compound; case; method; remark; mean density of states in a window of roughly ±0.2 eV centred on EF [states/eV per atom]; strain energy Es [meV/atom]
ζ′-Au5Sn; ε_biax = -1.5% in the (0001) plane; r2SCAN; doubtful: the k-mesh, or the interpolation on it, may be too coarse; 0.254; 4.437